At the r2SCAN ΔSCF on r2SCAN+rVV10 geometries level, a surface W atom (bonded to O and 10 W, and to N of the adsorbate; 1.0 Å below the adsorbate-free surface's top heavy atom; one of 2 alike) beside the adsorbed product of the step Ti(NMe2)4 → Ti(NMe2)3* + NMe2* on W(110)-(2×1) with 0.5 ML of O in threefold hollow sites (adsorbed at an areal density of 0.88/nm²) (remark: its lab check passed, but had no case like this; the product may have lower forms) shows a W 4f7/2 core-level binding energy relative to EF (calibrated against one experimental peak) of 31.53 eV, a ΔBE(W 4f7/2) vs. the substrate peak of 0.14 eV, an initial-state contribution to the substrate-referenced tungsten 4f7/2 binding-energy shift of 0.30 eV and a W 4f7/2 XPS shift due to final-state effects, measured from the substrate's own peak of -0.16 eV.